{"compound": "an O vacancy near the interface of SiO2 on Si0.75Ge0.25(110) strained to Si", "system": "5.1 Å into the amorphous SiO2 from interface 1, at a site bonded to 2 Si", "method": "TASK", "remark": "one site in one model; one charge is only metastable; its rebonding leaves an atom further out short of a bond; the defect moves or rebonds away from this site; not converged with the cell's size; the same calculation in HSE06 missed its lab check", "transition level above valence band of Si0.75Ge0.25 (+2/0) [eV]": -0.83}
{"compound": "a Ge vacancy near the interface of pseudomorphic Si on Si0.75Ge0.25(001)", "system": "7.5 Å into the Si0.75Ge0.25 from interface 1, at a site bonded to 2 Ge + 2 Si", "method": "DFT-r2SCAN", "remark": "one site in one model; includes a wider rearrangement of the stack; the same calculation in HSE06 missed its lab check", "transition level above valence band of Si0.75Ge0.25 (0/-1) [eV]": 0.30}